First-principles data

- CaMgB2O5 in P21/c: DFT (r2SCAN) electron effective mass along [010] 0.48 m0, electron m* at 5° relative to the c axis 0.51 m0, electron effective mass m* along a direction tilted 5° from the reciprocal axis a* 0.61 m0